* CuMo6Pt in No. 200: DFT-LDA (remark: doubtful: it includes the strain energy of another functional's geometry) energy of formation -0.01 eV/atom
* AgRhW2 in No. 139: MACE-MPA-0 (machine-learned potential) elastic constant C44 132.5 GPa, Poisson's ratio (Hill average) 0.381
* AgPd5 in No. 123: r2SCAN meta-GGA lattice constant a 2.775 Å, lattice constant c 11.91 Å, density 11.59 g/cm³, mean distance to the nearest neighbour 2.764 Å
* Ba2CaMgZn2Se6 in C2/m: rev-vdW-DF2 mean electron mass 0.42 m_e
* AsCsZn in No. 187: PBEsol+D3(BJ) volume 28.4 Å³/atom
* Ga3O7V in No. 160, biaxial ε∥ = +2%, (11-20) plane: r2SCAN meta-GGA lattice constant a 8.154 Å, lattice constant c 7.079 Å, density 4.643 g/cm³, mean distance to the nearest neighbour 1.806 Å, shortest distance from Ga to its first shell of neighbours 1.865 Å, longest distance from Ga to its first shell of neighbours 2.059 Å
* Al4BaGa3 in No. 123: HSE12 computed band gap 0.00 eV
* Cu2SiS3 in Cmc21, +1.5% biaxial strain in the (010) plane: r2SCAN+D3(BJ) mean electronic relative permittivity 7.875, long-wavelength refractive index (mean over directions) 2.806
* magnesium wolframate (MgWO4) in No. 88: DFT (PBEsol) (remark: doubtful) hole mass (harmonic mean over directions) 1.805 m_e
* AuCu2In2 in No. 156: HSE06 hybrid DFT (remark: doubtful: it includes the strain energy of another functional's geometry) energy of formation -0.13 eV/atom
* HfRuIrTl in F-43m: PET-OMAD-S (machine-learned potential) volume 16.8 Å³/atom
* Al4AsP3 in No. 38: r2SCAN meta-GGA mean electron mass 0.31 m_e
* Ni5Zr in No. 65, under uniaxial strain of +1.6% in the [010] direction: r2SCAN meta-GGA lattice constant a 3.643 Å, lattice constant b 10.88 Å, lattice constant c 3.655 Å, density 8.816 g/cm³, mean distance to the nearest neighbour 2.494 Å, shortest distance from Zr to its first shell of neighbours 2.580 Å
* molybdenum monophosphide (MoP) in No. 187, +3.6% [11-20]/[0001] shear strain: PET-OMAD-S (machine-learned potential) lowest optical phonon at the zone centre (negative if imaginary) 369.3 cm⁻¹
* CN3Ti4 in No. 47: DFT (PBEsol) (remark: without LO-TO splitting) top optical phonon 660 cm-1
* C4KN4Na3 in No. 42: PET-OMAD-S (machine-learned potential) volume 17.3 Å³/atom
* LaLiSTe in No. 166: HSE06 hybrid DFT computed smallest direct gap 3.307 eV
* CuSbSn in No. 156: DFT (PBEsol) bulk modulus 48 GPa
* CdI2-type zirconium(IV) telluride, under uniaxial strain of +3% in the [1-100] direction: r2SCAN+D3(BJ) lowest optical phonon at the zone centre (negative if imaginary) 103.9 cm⁻¹
* LaPtSbO6 in P312: GW (G₀W₀@HSE06) computed smallest direct gap 5.174 eV
* CsF8RbSb2 in No. 5: DFT (PBEsol) volume 20.5 Å³/atom
* PbCd2ZnSe4 in Pm: HSE06 hybrid DFT shortest distance from Zn to its first shell of neighbours 2.451 Å, longest distance from Zn to its first shell of neighbours 2.580 Å
* wurtzite zinc monoselenide in No. 186, +1% strain along [11-20], no Poisson relaxation: DFT (PBEsol) (remark: doubtful) mean electronic relative permittivity 7.268, long-wavelength refractive index (mean over directions) 2.696; vs observed: unstrained ZnSe (F-43m): electronic permittivity = 6, refractive index = 2.4 (mean value)
* Cu2LiY3 in No. 123: r2SCAN meta-GGA resistivity from phonons at 300 K (in the basal plane) 28.96 μΩ cm, resistivity from phonons at 300 K (along c) 44.17 μΩ cm, electron-phonon coupling constant λ 0.440, electrons' mean free path at 300 K 4.667 nm